First-principles data

Compound & Case & Theory & Remark & Result \\
\hline
monoclinic HfO$_2$(001) surface after amination, with 3.8 bridging NH$_2$ per nm² and 3.8 bridging OH per nm² & band of the antisymmetric C-H stretch of CH3 bonded to Si (6 modes per cell) at the reacting site after the step N-H* + SiMe3(NMe2) → N-SiMe3* + HNMe2, cell area 1.1 nm² & rev-vdW-DF2 & such values missed their lab check in r2SCAN+rVV10; the product may have lower forms & mean harmonic wavenumber weighted by IR intensity 3002 cm-1 \\
β-Si$_3$N$_4$(0001) functionalized with NH$_2$ at 6.0/nm² and NH at 6.0/nm² & band of the bend of NH bonded to two Si (mixed with the antisymmetric Si-N stretch of NH bonded to two Si; the 2nd highest in wavenumber of 3 such; one mode per cell) at the reacting site after the step N-HfCl3* + NH3 → N-HfCl2(NH2)* + HCl (earlier: HfCl4 binds at N-H and loses Cl as HCl), cell area 1.5 nm² & PBEsol & such values missed their lab check in r2SCAN+rVV10; the product may have lower forms & harmonic vibrational wavenumber ν̃ 1106 cm-1 \\
Ir(111) with fcc-site O at one-quarter-monolayer coverage in a (2×2) arrangement & band of the C-C stretch of CH bonded to two C and Ir (mixed with the bend of CH bonded to two C and Ir; the lower in wavenumber of 2 such; one mode per cell) at the reacting site after the step RuCp2 → Ru(C5H5)* + C5H5*, cell area 1.0 nm² & rev-vdW-DF2 & such values missed their lab check in r2SCAN+rVV10; the product may have lower forms & harmonic vibrational wavenumber ν̃ 970 cm-1 \\
otherwise H-terminated Si(001)-2×1 & band of the Si-B stretch of BH2 bonded to two Si (one mode per cell) at the reacting site after the step BH3(g) → BH2* + H* (at neighbouring atoms of two dimers in one row (bare Si and bare Si)), cell area 2.4 nm² & rev-vdW-DF2 & the product may have lower forms & harmonic vibrational wavenumber ν̃ 706 cm-1 \\